DFT results

With r2SCAN, we obtain for Pd3Au4Zn in C2/m a reflectance (450 nm) of 56 %, a reflectance (550 nm) of 64 %, a reflectance (633 nm) of 67 % and a reflectance (650 nm) of 68 %.
Calculations on cubic Co$_7$Ir in Fm-3m with r2SCAN yield a reflectance (450 nm) of 59 %, a reflectance (550 nm) of 66 %, a reflectance (633 nm) of 64 % and a reflectance (650 nm) of 65 %.
Calculations on orthorhombic Sr$_2$RhPdSn$_4$ in Amm2 with r2SCAN yield a reflectance (450 nm) of 44 %, a reflectance (550 nm) of 41 %, a reflectance (633 nm) of 43 % and a reflectance (650 nm) of 44 %.
Calculations on trigonal Ir$_2$Al$_2$Si in P-3m1 with r2SCAN yield a reflectance (450 nm) of 37 %, a reflectance (550 nm) of 25 %, a reflectance (633 nm) of 47 % and a reflectance (650 nm) of 49 %.
With r2SCAN, we obtain for tetragonal NiRu$_4$Ir$_5$ in P4/mmm a reflectance (450 nm) of 74 %, a reflectance (550 nm) of 74 %, a reflectance (633 nm) of 74 % and a reflectance (650 nm) of 74 %.
Calculations on orthorhombic PdAsS in Pmn2$_1$ with r2SCAN yield a reflectance (450 nm) of 47 %, a reflectance (550 nm) of 45 %, a reflectance (633 nm) of 40 % and a reflectance (650 nm) of 41 %.
Calculations on tetragonal MgVRh in P4/nmm with r2SCAN yield a reflectance (450 nm) of 58 %, a reflectance (550 nm) of 61 %, a reflectance (633 nm) of 66 % and a reflectance (650 nm) of 67 %.
Calculations on Ti5Ru6Ga in Immm with r2SCAN yield a reflectance (450 nm) of 60 %, a reflectance (550 nm) of 59 %, a reflectance (633 nm) of 57 % and a reflectance (650 nm) of 57 %.
With r2SCAN, we obtain for monoclinic Sc$_3$Pd$_2$Al$_4$ in C2/m a reflectance (450 nm) of 42 %, a reflectance (550 nm) of 51 %, a reflectance (633 nm) of 57 % and a reflectance (650 nm) of 58 %.
Calculations on MnNiGe in P-62m with r2SCAN yield a reflectance (450 nm) of 49 %, a reflectance (550 nm) of 49 %, a reflectance (633 nm) of 50 % and a reflectance (650 nm) of 51 %.
Calculations on tetragonal Sr$_2$AgZn$_4$In$_3$ in P-4m2 with r2SCAN yield a reflectance (450 nm) of 54 %, a reflectance (550 nm) of 65 %, a reflectance (633 nm) of 65 % and a reflectance (650 nm) of 65 %.
With r2SCAN, we obtain for rhombohedral Ni$_3$Co$_3$Se$_8$ in R-3m a reflectance (450 nm) of 49 %, a reflectance (550 nm) of 53 %, a reflectance (633 nm) of 52 % and a reflectance (650 nm) of 52 %.